Calculated properties

According to MACE-MPA-0 (machine-learned potential), Ca4AlGa3Si4H4 in P3m1 has a shear modulus (Hill average) of 38.48 GPa, a Young's modulus (Hill average) of 94.98 GPa, an elastic constant C11 of 130.2 GPa, an elastic constant C12 of 46.90 GPa, an elastic constant C13 of 30.59 GPa and an elastic constant C33 of 80.26 GPa. At the DFT (PBEsol) level, 10H-zinc(II) sulfide in No. 186 (uniaxial [1-100] strain of -2%) shows a mean transverse strain of 0.619 %. According to DFT (PBEsol), chromium tantalate in No. 65 has a density of 7.667 g/cm³, a mean distance to the nearest neighbour of 1.975 Å, a lattice constant a of 6.453 Å, a lattice constant b of 6.557 Å, a lattice constant c of 3.040 Å and a mean distance from the Ta site to its 6 nearest neighbours of 1.989 Å. According to PW91, NbTiO<sub>4</sub> in No. 119 (biaxial ε<sub>∥</sub> = -0.8%, (001) plane) has a density of states within about 0.2 eV of the Fermi level of 0.594 states/eV per atom, a spin polarisation near the Fermi level of 73.92 % and a largest spin moment on one atom of 0.411 μB. When unstrained BaTiO3 (P4mm) is measured, the smallest direct gap is 3.05 eV (298 K, optical absorption). At the DFT (PBE) level, orthorhombic perovskite barium titanium oxide (uniaxial [100] strain of +1.5%) shows a computed smallest direct gap of 2.659 eV. At the DFT (PBEsol) level, InAlO3 in R32 (+0.8% biaxial strain in the (11-20) plane) shows a mean electron effective mass of 0.26 electron masses. According to DFT (PBE), BaPbTi2O6 in Imm2 (-1% biaxial strain in the (001) plane) has a lattice constant a of 5.695 Å, a lattice constant b of 7.789 Å, a lattice constant c of 5.903 Å, a density of 6.802 g/cm³, a mean distance to the nearest neighbour of 2.015 Å and a shortest distance from Ti to its first shell of neighbours of 1.836 Å. At the DFT-LDA level, ZnCdMgO<sub>3</sub> in No. 8 shows a computed band gap of 0.72 eV. At the DFT-LDA level, Ga<sub>3</sub>N<sub>2</sub>As in No. 119 shows a volume of 14.3 Å³ per atom. According to DFT (r2SCAN), IrRu<sub>6</sub> in No. 164 (biaxial ε<sub>∥</sub> = +0.8%, (10-10) plane) has a computed band gap of 0.00 eV. According to DFT (PBE), magnesium silicon nitride in No. 166 has an energy relative to the Pna21 structure of 280.9 meV/atom. According to PET-OMat-S (machine-learned potential), MgGeN2 in R3m (+1.5% biaxial strain in the (0001) plane, other dimensions held) has a lowest optical phonon at the zone centre (negative if imaginary) of 157.9 cm⁻¹.